First-principles data

Formula; Symmetry; System; Method; Magnetic moment per atom [μ_B/atom]
TiMnSi₂(100); Pmn2₁; 5.6 Å thick film; DFT-PBEsol; 0.27